We ran r²SCAN+SOC on a Mg_Al center in tetragonal AlPt₃ (P4/mbm, no. 127) (on 1 of 8 sublattice sites) and found that its average DOS within approximately ±0.4 eV of the Fermi level is 0.541 states/eV per atom.

We ran BEEF-vdW on tetragonal Co₂RuMgC (P4/mmm, no. 123) and found that its average DOS within approximately ±0.4 eV of the Fermi level is 0.951 states/eV per atom, its spin polarization near the Fermi level is -42.26 % and its largest atomic spin magnetic moment is 0.879 Bohr magnetons.